Crystal & Space group & Case & Method & Remark & Result \\
\hline
ScVFe2 & P4/mmm & (110) surface, 8.2 Å film & r2SCAN & doubtful: a missing or small moment may come from starting with too little spin, or none & specific surface energy 2.31 J/m² \\
SrCaAs$_{2}$P$_{4}$ & P1 & - & r2SCAN+D3(BJ) & - & electron band mass 0.36 m₀ \\
cadmium metastannate(11$\bar{2}$0) & R3c & 11.1 Å slab & PBEsol & - & specific surface energy 1.20 J/m² \\
MgPdGa & I4mm & (100) surface, 8.1 Å film & WC & doubtful: it includes the strain energy of another functional's geometry & specific surface energy 1.44 J/m² \\
SrInN & - & slab cut parallel to the (100) plane, ca. 10 Å thick, in the ordered crystal's own setting, outermost In sites occupied by Ag & rev-vdW-DF2 & - & E$_{vac}$ − E$_{F}$ 3.27 eV \\
Ti$_{2}$Mo$_{3}$Si$_{4}$ & P2$_{1}$/c & point defect Sb$_\text{Si}$ (next to 4 Mo, 1 Si and 4 Ti), on 1 of 16 sublattice sites & HSE03 & - & density of states within about 0.4 eV of the Fermi energy 0.545 states/eV per atom \\
ordered Zr$_{0.5}$Ti$_{0.5}$Mn$_{2}$ & - & slab cut parallel to the (10$\bar{1}$0) plane, thickness ≈ 12 Å & HSE06 & - & calculated band gap 0.00 eV \\
W2Mo & - & (101) film, about 12 Å thick ({310} on the underlying cubic axes), with Ta for the outermost W & MGGAC & - & density of states within about 0.2 eV of the Fermi energy 0.528 states/eV per atom \\
Al2Ga2PSb3 & Amm2 & - & PBEsol & - & E$_{form}$ -0.15 eV atom⁻¹ \\
Ta2MoSi2 & P4/mbm & (100) surface, 6.5 Å film & r2SCAN & - & avg. NN distance r$_{NN}$ 2.512 Å; separation of the film's two opposite outermost atomic planes 5.222 Å; closest atom–atom distance 2.455 Å \\
chalcopyrite silver aluminum diselenide & - & point defect Li$_\text{Al}$, on 1 of 8 sublattice sites & r2SCAN & - & substitutional energy 1.82 eV \\
monoclinic Cu$_{2}$SiS$_{3}$ & - & vanadium atom occupying a silicon lattice site, on 1 of 6 sublattice sites & r2SCAN+rVV10 & - & substitutional energy -0.82 eV \\
In$_{3}$Te$_{2}$ & - & slab cut parallel to the (11$\bar{2}$0) plane, thickness ≈ 9 Å & r2SCAN & - & E$_{vac}$ − E$_{F}$ 4.29 eV \\
Y$_{2}$Pt$_{4}$CuGe$_{3}$ & P$\bar{4}$m2 & neutral point defect Pt$_\text{i}$, 30-site supercell & HSE06 & - & density of states within about 0.4 eV of the Fermi energy 0.326 states/eV per atom \\
CaLaBi6 & P4/mmm & In substituting for Bi (next to 8 Bi and 4 Ca), 1 in 24 & PET-OMat-S (machine-learned potential) & - & substitutional energy -0.05 eV \\
KBa2O6I & R-3 & neutral K-on-Ba antisite, 30-atom cell & r2SCAN & - & calculated largest gap near E$_{F}$ 3.693 eV; calculated highest occupied to lowest unoccupied eigenvalue gap 0.000 eV \\
TiCoPdGa & I$\bar{4}$m2 & neutral point defect Co$_\text{Pd}$, 32 atoms per supercell, pure elements as reference & r2SCAN & - & E$_{f}$ 0.43 eV \\
Hf$_{6}$MoAl(100) & I4/mmm & 11.3 Å slab & r2SCAN & - & avg. NN distance r$_{NN}$ 2.861 Å; separation of the film's two opposite outermost atomic planes 9.312 Å; closest atom–atom distance 2.711 Å \\
RuCo$_{2}$Al(110) & Fm$\bar{3}$m & 4.1 Å slab & PBEsol & - & density of states within about 0.2 eV of the Fermi energy 1.177 states/eV per atom; spin polarization near the Fermi level -0.58 %; highest spin moment of any atom 1.119 μ_B \\
U$_{2}$PdS$_{4}$ & Fdd2 & neutral point defect V$_\text{S}$ (4-fold site), 28 atoms per supercell, pure elements as reference & PET-OMat-S+D3(BJ) (machine-learned potential) & - & E$_{f}$ 3.92 eV \\
SrZnAsF & P4/nmm & (100) surface, 8.1 Å film & HSE06 & - & calculated band gap 1.64 eV \\
Al$_{3}$B$_{5}$N$_{5}$P$_{3}$ & Cm & freestanding sheet, 2-layer slab & r2SCAN+D3(BJ)-ATM & - & energy of cleavage 0.33 J/m² \\
Cd$_{8}$O$_{2}$Se$_{5}$S & P1 & - & SevenNet-l3i5+D3(BJ) (machine-learned potential) & - & Hill shear modulus 11.89 GPa; isotropic Young's modulus in the Voigt–Reuss–Hill (VRH) scheme 33.46 GPa; maximum phonon frequency at Γ (simulation cell) 373.4 cm⁻¹; E$_{mix}$ (ref. Cd$_{4}$OS$_{3}$ and Cd$_{4}$OSe$_{3}$, both Pmn21) 0.073 meV per atom; Hill-averaged Poisson ratio 0.407; isotropic aggregate V$_{P}$ 3.640 km s⁻¹ \\
orthorhombic beryllium silicon nitride & Pna2$_{1}$ & point defect Sn$_\text{Si}$, on 1 of 8 sublattice sites & TM & - & calculated largest gap near E$_{F}$ 4.843 eV; calculated highest occupied to lowest unoccupied eigenvalue gap 4.843 eV \\
Y$_{6}$AsBi$_{5}$ & C2/m & - & SevenNet-l3i5 (machine-learned potential) & - & Hill shear modulus 23.23 GPa; isotropic Young's modulus in the Voigt–Reuss–Hill (VRH) scheme 60.87 GPa; maximum phonon frequency at Γ (simulation cell) 149.2 cm⁻¹; Hill-averaged Poisson ratio 0.310; isotropic aggregate V$_{P}$ 3.367 km s⁻¹; speed of sound (shear waves, polycrystal) 1.766 km s⁻¹ \\
Li$_{2}$MgCoF$_{6}$ & R3 & - & PBEsol & - & Hill shear modulus 37.93 GPa; isotropic Young's modulus in the Voigt–Reuss–Hill (VRH) scheme 97.88 GPa; elastic stiffness c11 129.5 GPa; elastic stiffness c12 54.20 GPa; elastic stiffness c13 52.11 GPa; elastic stiffness c33 124.6 GPa \\
ScCo$_{2}$NiC & P4/mmm & neutral point defect Sc$_\text{Ni}$, 30-site supercell & r2SCAN & - & density of states within about 0.4 eV of the Fermi energy 0.526 states/eV per atom \\
Mg$_{2}$YPd$_{3}$ & P4/mmm & neutral point defect O$_\text{i}$, 24-site supercell & PBEsol & - & density of states within about 0.4 eV of the Fermi energy 0.380 states/eV per atom \\
RbAlS2 & C2 & neutral S vacancy (4-fold site), 32-atom cell, from the pure elements & MS-B86bl & doubtful: it includes the strain energy of another functional's geometry & E$_{f}$ 3.30 eV \\
ordered Ag$_{3}$Ga$_{0.5}$Al$_{0.5}$ & P4/mmm & neutral point defect Ag$_\text{Al}$, 32 atoms per supercell, pure elements as reference & r2SCAN+D3(BJ)-ATM & - & E$_{f}$ 0.00 eV \\
Mg2Ir5ZnB2 & P4/mbm & - & PBEsol & doubtful & density of states within about 0.4 eV of the Fermi energy 0.387 states/eV per atom \\
Y$_{3}$PtAl$_{3}$Si$_{2}$(10$\bar{1}$0) & P$\bar{6}$2m & 11.8 Å slab & r2SCAN & doubtful & density of states within about 0.2 eV of the Fermi energy 0.271 states/eV per atom \\